DFT results

Within r2SCAN+rVV10, monoclinic OsRe<sub>2</sub>I<sub>9</sub> (P2<sub>1</sub>/m, monoclinic) is found to have a magnetic moment per atom of 0.00 Bohr magnetons per atom.
Within HSE, monoclinic ordered K<sub>0.5</sub>Na<sub>0.5</sub>GaO<sub>2</sub> (C2, monoclinic) is found to have a magnetic moment per atom of 0.00 Bohr magnetons per atom.
Within r²SCAN, monoclinic Zr<sub>4</sub>VN (C2/c, monoclinic) is found to have a magnetic moment per atom of 0.00 Bohr magnetons per atom.
Fe13Si3 (Pm-3m) was studied in r²SCAN, where its magnetic moment per atom equals 1.95 Bohr magnetons per atom.